First-principles data

Calculations on Zn4As2IBr (#82) with hybrid DFT (HSE06) (remark: doubtful: it includes the strain energy of another functional's geometry) yield a mixing enthalpy with respect to I-42d Zn2AsBr and I-42d Zn2AsI of 4.674 meV per atom.